{"compound": "In2O3 with an amorphous structure", "system": "In atom (with a share of the trapped electrons; neighbours O at 2.13, 2.13, 2.21 and 2.27 Å; nearest metal In at 2.92 Å; 5.44 Å from the defect) at interstitial H (charge -1; as a hydroxyl; nearest metals In at 2.6 Å, In at 2.7 Å, In at 2.7 Å, In at 2.7 Å and In at 2.9 Å)", "method": "r2SCAN ΔSCF", "remark": "not checked against measurements; a learned potential made the glass; it may ionize in a larger cell; metals trap two of the electrons, and in HSE06 such forms are almost never as stable as charge +1; without the cell's charged background, about 0.2 eV higher per unit of positive charge", "In 3d BE shift vs. mean In BE of the defect-free film [eV]": -0.56}
{"compound": "amorphous oxide of In and Zn in the atomic ratio 5:1", "system": "In atom (neighbours O at 2.02, 2.05, 2.11, 2.22 and 2.23 Å; nearest metal In at 3.26 Å; 2.85 Å from the defect) at interstitial H (charge +1; as a hydroxyl; nearest metals In at 2.6 Å, In at 2.8 Å, In at 2.9 Å, In at 2.9 Å and In at 3.1 Å)", "method": "HSE06 ΔSCF on r2SCAN geometries", "remark": "not checked against measurements; a learned potential made the glass; without the cell's charged background, about 0.2 eV higher per unit of positive charge", "In 3d BE shift vs. mean In BE of the defect-free film [eV]": 0.32}